## Pt₅Li [P4/mmm], same cell size and shape as Pt₅Cu
PET-OMat-S (machine-learned potential) results
bulk modulus: 117 GPa

## Cd₄BeSTe₄ [R3m]
r2SCAN results
formation enthalpy: -0.53 eV per atom

## CoPt₆In [P4/mmm]
r2SCAN results
remark: not the ground state
magnetic moment: 0.42 μB/atom

## Sr₂Ca₂Sb₂Se [I4/mmm]
HSE06 results
calculated energy gap: 1.32 eV